Simulation summary

In2GaN2As (P3m1) by optB86b-vdW -> calculated band gap 0.00 eV
ordered YSc0.5In0.5N2 (Cmmm), at a pressure of 2 GPa by PBEsol (remark: doubtful) -> mean electronic relative permittivity 10.14, long-wavelength refractive index (mean over directions) 3.184